Calculated properties

We ran r2SCAN on the (010) surface of Ti3ON in Imm2 and found that its work function φ is 3.16 eV.
When Sc6AsS5 in C2/m, no. 12 is calculated with r2SCAN, the magnetic moment is 0.00 μB/atom.
When a neutral vacant S site (Va_S) in Bi2GeS4 in R-3m, no. 166 is calculated with HSE06+D3, the change in net magnetic moment per vacancy is 0.00 μ_B.
As measured, CaAl2O4 (P21/c) has a density of 2.98 g/cm³ (printed as relative density). When CaAl2O4 in P21 is calculated with r2SCAN, the theoretical density is 2.94 g/cm^3, the formation energy with respect to competing phases is 16 meV/atom and the cohesive energy per atom is 6.26 eV/atom.
We ran r2SCAN on bismuth vanadium nitride (BiV47N24) in Cm, no. 8 and found that its formation energy is -1.00 eV/atom.
When a N-for-S substitution (N_S) in ordered Cd0.5Zn0.5S in P-4m2, no. 115 is calculated with the study of a defect (r2SCAN, against HSE06's band edges), the defect formation energy E_f (EF at midgap, most favorable chemical potentials) is 2.54 eV.
We ran r2SCAN on the (103) surface of strontium copper silicide (SrCu2Si2) in I4/mmm, no. 139 and found that its work function φ is 3.49 eV.
When lanthanum magnesium manganese oxide (LaMg3Mn2O8) in Amm2, no. 38 is calculated with r2SCAN, the theoretical density is 4.73 g/cm^3, the formation energy with respect to competing phases is 357 meV/atom, the cohesive energy per atom is 5.19 eV/atom and the density of states at the Fermi energy is 0.06 per eV per atom.